LDA predicts that CaSe3Sn2 (Immm) has a compression modulus of 58 GPa. SevenNet-l3i5 (machine-learned potential) predicts that Ni5Pb (Cmmm) has a compression modulus of 155 GPa. PBEsol predicts that GeNbPd (I4mm) has a compression modulus of 184 GPa. MACE-MPA-0 (machine-learned potential) gives AgBaGa3 (I4mm) a compression modulus of 43 GPa. PBEsol gives CrLa2NiO6 (R-3) a compression modulus of 185 GPa. PET-MAD-S 1.6 (machine-learned potential) predicts that CdPd7 (Fm-3m) has a compression modulus of 159 GPa. PET-OMAD-S (machine-learned potential) predicts that ordered Cd0.75Hg0.25S0.25Se0.25Te0.5 (Amm2) has a compression modulus of 46 GPa. HISS predicts that Ni2W (Immm) has a compression modulus of 297 GPa. MACE-MPA-0 (machine-learned potential) gives Sr6Ag3AlSn2 (C2) a compression modulus of 23 GPa. PET-MAD-S 1.6 (machine-learned potential) predicts that Ag5Cu (P-3m1) has a compression modulus of 95 GPa. PET-OMAD-S (machine-learned potential) gives Cd2GaZr (I4/mmm) a compression modulus of 87 GPa. optPBE-vdW gives BrH2Lu (R-3m) a compression modulus of 38 GPa. PBEsol predicts that InNaNbTe4Tl (I222) has a compression modulus of 21 GPa. r2SCAN predicts that Bi2CaMg5N2 (I4/mmm) has a compression modulus of 77 GPa. r2SCAN gives Bi3Cd2SbSi2 (C2) a compression modulus of 43 GPa. PET-OMAD-S (machine-learned potential) gives Lu2Pd2Si (Immm) a compression modulus of 113 GPa.